Computed values

Within HSE06, Mo_W in ε-tungsten semicarbide (1 out of 18) is found to have a ΔE_sub of -0.24 eV.

As_Ge (site 8 of 12) in ordered Sn₀.₁₂₅Ge₀.₇₅Si₀.₁₂₅ (space group P3m1, #156) (1 out of 36) was studied in PET-OMAD-S (machine-learned potential), where its ΔE_sub equals 0.03 eV.

Au_Pd (site 2 of 4) in Pd₉V₂Y (space group P4/mmm, #123) (1 out of 18) was studied in PBEsol, where its ΔE_sub equals 0.27 eV.

Within HSE06, W substituting for Mo in V5MoFe2 (space group I4/mmm) (1 in 4) is found to have a ΔE_sub of 0.26 eV.

Within LDA, Ge_Ga (6-fold site) in Ga₃K (space group F222, #22) (1 out of 18) (remark: doubtful: it includes the strain energy of another functional's geometry) is found to have a ΔE_sub of 0.66 eV.

Mn_Zn in ilmenite-type zinc metagermanate (space group R3̄, #148) (1 out of 8) was studied in r²SCAN, where its ΔE_sub equals -0.64 eV.

Within HSE06, Ti_Hf in ordered Hf₀.₂Zr₀.₈Zn (space group P4/mmm, #123) (1 out of 4) (remark: doubtful: it includes the strain energy of another functional's geometry) is found to have a ΔE_sub of 0.13 eV.

Within PBEsol, Br_Se in Ag₃KSe₄Zr (space group P4̄3m, #215) (1 out of 16) (remark: doubtful) is found to have a ΔE_sub of 0.88 eV.

Si_Rh in RhSn₂ (space group I4/mcm, #140) (1 out of 8) was studied in HSE06 (remark: doubtful), where its ΔE_sub equals 2.84 eV.

La_Sc in delafossite CuO₂Sc (space group R3̄m, #166) (1 out of 13) was studied in r²SCAN+rVV10, where its ΔE_sub equals 1.50 eV.

Within rev-vdW-DF2, Pb_Sn (site 3 of 3) in As₆Bi₂Sn₃ (space group Cm, #8) (1 out of 9) (remark: doubtful: it includes the strain energy of another functional's geometry) is found to have a ΔE_sub of 0.06 eV.

Within HSE06, Ti_Sc (8-fold site) in Ge₃Sc₅ (space group P6₃/mcm, #193) (1 out of 20) (remark: doubtful: it includes the strain energy of another functional's geometry) is found to have a ΔE_sub of 0.62 eV.

Within r²SCAN, Sc_Nb in MoNbW₆ (space group P4/mmm, #123) (1 out of 4) is found to have a ΔE_sub of 0.78 eV.

Within PET-OMat-S (machine-learned potential), Ag substituting for Au (14-fold site) in Au8Cu4Bi (space group C2/m) (1 in 16) is found to have a ΔE_sub of -0.03 eV.

Within MS-B86bl, Y_La (site 1 of 3) in GaLa₅Ru₂ (space group Fmmm, #69) (1 out of 20) (remark: doubtful: it includes the strain energy of another functional's geometry) is found to have a ΔE_sub of -0.05 eV.

Si_As in As₂CaCu₂Sr (space group P3̄m1, #164) (1 out of 8) was studied in PBEsol+D3(BJ) (remark: doubtful: it includes the strain energy of another functional's geometry), where its ΔE_sub equals 1.22 eV.

Cu_Co (site 2 of 2) in CaCo₂P₂ (space group P3₂21, #154) (1 out of 12) was studied in r²SCAN, where its ΔE_sub equals 1.41 eV.

Within r²SCAN+rVV10, Au_Mg in MgSSe₃Zn₃ (space group Cm, #8) (1 out of 4) is found to have a ΔE_sub of 4.09 eV.

Within LDA, Ba substituting for Sr in scheelite-type SrMoO4 (space group I41/a) (1 in 8) (remark: doubtful: it includes the strain energy of another functional's geometry) is found to have a ΔE_sub of 0.30 eV.

Within optPBE-vdW, S substituting for O (site 1 of 2) in CaNi4O8 (space group R-3m) (1 in 16) (remark: doubtful: it includes the strain energy of another functional's geometry) is found to have a ΔE_sub of 1.03 eV.

Al substituting for Pt in Hf4PtPd (space group P4/mmm) (1 in 4) was studied in HSE06 (remark: doubtful: it includes the strain energy of another functional's geometry), where its ΔE_sub equals 1.80 eV.

Cl substituting for S (site 4 of 7) in SnGa4S7 (space group Pc) (1 in 14) was studied in HSE06 (remark: doubtful: it includes the strain energy of another functional's geometry), where its ΔE_sub equals 1.61 eV.

Co substituting for Cd in chalcopyrite CdSnAs2 (space group I-42d) (1 in 8) was studied in r²SCAN+rVV10 (remark: doubtful: it includes the strain energy of another functional's geometry), where its ΔE_sub equals 1.50 eV.

Ge substituting for Al in CaAu8Al4 (space group C2/m) (1 in 8) was studied in HSE06, where its ΔE_sub equals 1.30 eV.

Zr_Nb in ζ-niobium(V) oxide (1 out of 8) was studied in optB86b-vdW (remark: doubtful: it includes the strain energy of another functional's geometry), where its ΔE_sub equals 0.70 eV.

Cd_Zn (site 5 of 7) in HfMgZn₁₁ (space group P1̄, #2) (1 out of 22) was studied in PBEsol, where its ΔE_sub equals 0.35 eV.

Within r²SCAN, As substituting for P (next to 4 N) in P4N6O (space group Pnnm) (1 in 16) (remark: doubtful) is found to have a ΔE_sub of 3.21 eV.

Within LDA, Au_Nb in Ba₃Nb₂O₉Sr (space group P3̄m1, #164) (1 out of 4) (remark: doubtful: it includes the strain energy of another functional's geometry) is found to have a ΔE_sub of 9.98 eV.

Si_Al in AlHf₃N (space group Cmcm, #63) (1 out of 6) was studied in MACE-MPA-0 (machine-learned potential), where its ΔE_sub equals -0.95 eV.

Within r²SCAN+D3(BJ)+SOC, Al_Hg (site 1 of 3) in Hg₃Te₇Zn₄ (space group P1, #1) (1 out of 6) (remark: doubtful: it includes the strain energy of another functional's geometry) is found to have a ΔE_sub of 0.30 eV.

Within optB86b-vdW, In_Sn in GeS₂Se₂Sn (space group P2₁/m, #11) (1 out of 4) (remark: doubtful: it includes the strain energy of another functional's geometry) is found to have a ΔE_sub of 0.31 eV.

Within optB86b-vdW, Pb_Ti in tetragonal STO (space group I4/mcm, #140) (1 out of 8) (remark: doubtful: it includes the strain energy of another functional's geometry) is found to have a ΔE_sub of 8.18 eV.